LiSrIn (Pnma) by DFT (PBE) → E_form -0.3 eV per atom
RhZn2 (Cmcm, No. 63) by r2SCAN meta-GGA → E_form -0.4 eV per atom